First-principles data

compound, system, functional, remark, result
"hydroxylated monoclinic HfO2(-111), with 2.3 terminal OH and 2.3 bridging OH per nm²", "reaction O-H* + MoO2Cl2 → O-MoO2Cl* + HCl, 1.31 nm² cell", r2SCAN+rVV10, this method missed its lab check on barriers; a lower path may exist, surface reaction barrier starting from the adsorbed state 0.40 eV; transition-state energy relative to the separated reactants -2.00 eV
"H-covered Si(001)-2×1, strained by +3.0% in its plane", "reaction SiCl2(g) + H* → SiHCl2* (insertion in a surface bond) at a surface Si atom, 2.51 nm² cell", rev-vdW-DF2//r2SCAN+rVV10, not checked against measurements, "barrier height referenced to the adsorbed state 0.70 eV; transition-state energy relative to the separated reactants 0.07 eV; energy barrier of the reverse step 1.83 eV; overall reaction barrier, maximum energy rise from any state to a subsequent state 0.70 eV"
bare rutile SnO2(110), "reaction SiMe3(NMe2) → SiMe3* + NMe2* (dissociative adsorption), 1.29 nm² cell", r2SCAN+rVV10, this method missed its lab check on barriers; a spin crossing wasn't calculated; sensitive to the slab's thickness; the path was followed in a higher electronic state, "barrier height referenced to the adsorbed state 0.84 eV; transition-state energy relative to the separated reactants -0.98 eV; overall reaction barrier, maximum energy rise from any state to a subsequent state 0.84 eV"
hydroxylated α-cristobalite SiO₂(101) with 4.9 single silanols per nm², "etch step (*O)3SiF + CH2F2(g) → (*O)2SiF2 + *OCH2F (CH2F2 breaking the Si-O back bond), 1.63 nm^2 surface supercell", rev-vdW-DF2//r2SCAN+rVV10, r2SCAN+rVV10 missed its lab check on barriers, "E(TS) − E(adsorbed state) 2.58 eV; transition-state energy relative to the separated reactants 2.24 eV; Eb,rev 1.86 eV"
otherwise unpassivated Si(001)-(2×1), "reaction SiH2* → SiH* + H* (decomposition of an adsorbed fragment; the group's H moves to a surface Si atom that is bonded to its site) bridging neighbouring atoms of two dimers in one row (Ge and Ge), periodic surface cell, 2.36 nm²", r2SCAN+rVV10, "this method missed its lab check on barriers; a state with two lone dangling bonds may have a lower, spin-polarized form", reaction barrier 1.02 eV; energy barrier of the reverse step 0.92 eV
β-Si₃N₄(0001) passivated by 6.0 NH₂ and 6.0 NH per nm², "etch step (*N)2(*NH)Si(NH2) + HF(g) + HF(g) → (*N)2(*NH)SiF + HF(g) + NH3(g) (HF replacing NH2, with a second HF as the proton's relay), 1.50 nm^2 surface supercell", ωB97M-V//r2SCAN+rVV10 with a CCSD(T) cluster correction, r2SCAN+rVV10 missed its lab check on barriers; a higher saddle may lie on the way; the saddle covers only a later part of the step, "activation energy barrier, intermediate as reference 1.15 eV; transition-state energy relative to the separated reactants -0.15 eV"
"Mo(110) surface, no adsorbates or surface termination groups", "reaction CoCp(CO)2 → Co(C5H5)(CO)* + CO* (dissociative adsorption), periodic surface cell, 1.12 nm²", r2SCAN+rVV10, this method missed its lab check on barriers, barrier height referenced to the adsorbed state 0.27 eV; transition-state energy relative to the separated reactants -4.26 eV; energy barrier of the reverse step 0.31 eV
"hydroxylated monoclinic-phase ZrO₂ (-111), bridging OH site density 4.5 per nm²", "reaction O-H* + SiH2(NEt2)2 → O-SiH2(NEt2)* + HNEt2 (first ligand exchange), periodic surface cell, 1.33 nm²", rev-vdW-DF2//r2SCAN+rVV10, r2SCAN+rVV10 missed its lab check on barriers; a higher saddle may lie on the way, "barrier height referenced to the adsorbed state 0.31 eV; transition-state energy relative to the separated reactants -1.15 eV; energetic span of the reaction path, desorption included (largest rise from any state to a later one) 1.10 eV"
"Ge(111), with one Cl on each top Ge atom", "etch step H(g) → H (on its neighbour Ge), with none of the surface's bonds parted (the first reaction of H• near the Ge-Ge back bond of (*Ge)3GeCl), 1.25 nm² cell", r2SCAN+rVV10, this method missed its lab check on barriers; a lower path may exist; another bond may react more easily; semilocal DFT tends to lower or remove radicals' barriers; the saddle may be that of another motion, "E(TS) − E(adsorbed state) 0.10 eV; transition-state energy relative to the separated reactants 0.04 eV; Eb,rev 0.45 eV; overall activation energy, taken as the largest climb from any state to a later one 0.10 eV"
bare W(110), "reaction Zr(NMe2)4 → C8H23N4Zr* + H* (by C-H scission; Zr(NMe2)4 = tetrakis(dimethylamido)zirconium), 1.13 nm² cell", optB88-vdW//r2SCAN+rVV10, r2SCAN+rVV10 missed its lab check on barriers, surface reaction barrier starting from the adsorbed state 0.43 eV; transition-state energy relative to the separated reactants -3.09 eV
a-Al₂O₃ with a surface OH coverage of 7.2 per nm², "reaction C3H7O* + H2 → iPrOH + H* at a full inhibitor layer of isopropanol (bound by iPrOH + OH* → C3H7O* + H2O; 3.6 per nm²), simulation cell cross-section 1.11 nm²", ωB97M-V//r2SCAN+rVV10, r2SCAN+rVV10 missed its lab check on layers' densities and losses; one patch of a glass that a learned potential made; the slab has a lower form, "surface reaction barrier starting from the adsorbed state 1.84 eV; transition-state energy relative to the separated reactants 1.68 eV; reaction energy before product desorption, relative to the separated reactants 1.53 eV; energy of the separated products relative to the separated reactants 2.47 eV; desorption energy of the gaseous by-product 0.93 eV"
GaN(10-10) surface terminated by one NH₂ per top-layer Ga and one H per top-layer N, "reaction N-H* + SiMe3(NMe2) → N-SiMe3* + HNMe2 (first ligand exchange), periodic surface cell, 0.99 nm²", r2SCAN+rVV10, this method missed its lab check on barriers, "barrier height referenced to the adsorbed state 1.79 eV; transition-state energy relative to the separated reactants 1.17 eV; barrier for the back reaction of the adsorbed products 1.86 eV; energetic span of the reaction path, desorption included (largest rise from any state to a later one) 1.79 eV"